compound, case, method, remark, "core-level Mo 3d5/2 binding energy (from the Fermi level, calibrated to one measured line) [eV]", core-level Mo 3d5/2 binding-energy shift (relative to the substrate's own line) [eV], initial-state part of the Mo 3d5/2 shift (relative to the substrate's own line) [eV], final-state (screening) part of the Mo 3d5/2 shift (relative to the substrate's own line) [eV]
Mo(110) surface with a 1/2 ML (2×1) oxygen overlayer in threefold sites, "surface Mo atom (bonded to O and 10 Mo, and to N of the adsorbate; 1.1 Å below the adsorbate-free surface's top heavy atom) beside intact adsorbed imidazole, adsorbed at a surface density of 0.89 × 10¹⁴ per cm²", r²SCAN ΔSCF on r²SCAN+rVV10 geometries, "its lab check passed, but had no case like this; at best metastable, as a reacted form is lower", 228.12, 0.23, 0.36, -0.13